DFT-PBEsol predicts that the (0001) surface of Ni2In3 (P-3m1) (21.5 Å film) has a density of electronic states g(E) within roughly 0.2 eV on either side of the Fermi level of 0.376 states/eV per atom.
DFT-r2SCAN predicts that the neutral tellurium vacancy (next to 3 Sb) in ScGe$_2$SbTe$_5$ (P3m1, trigonal) (periodic cell with 36 atoms) has a calculated largest E$_g$ near the Fermi energy of 0.321 eV and a calculated HOMO-LUMO energy gap ΔE$_{HL}$ of 0.000 eV.